Calculated properties

compound & system & functional & remark & binding energy (positive if they attract) (Fermi level at mid-gap) [eV] & binding energy (positive if they attract) (Fermi level at the conduction band's bottom) [eV] \\
\hline
monoclinic HfO$_2$ & F$_{\mathrm{i}}$–Ti$_{\mathrm{Hf}}$ pair & HSE06 hybrid DFT & Ti_Hf–F_i can rearrange into a lower defect; F_i can rearrange into a lower defect & 0.19 & -0.14 \\